First-principles data

| Formula | System | Functional | Clamped-ion piezoelectric constant e33 [C/m2] | Internal-strain contribution to the piezoelectric constant e33 [C/m2] | C33 at fixed internal atomic coordinates [GPa] |
|---|---|---|---|---|---|
| polar orthorhombic (Pca21) Hf$_{0.5}$Zr$_{0.5}$O$_{2}$ with Ca on 3.12% of the cation sites and Ta on 6.25% of the cation sites | stress-free, one quasi-random Zr15Hf14Ta2CaO64 cell, single domain, axis 1 the long one and 3 along the polarization as counted from fluorite | r2SCAN+rVV10 | 0.64 | -2.11 | 437 |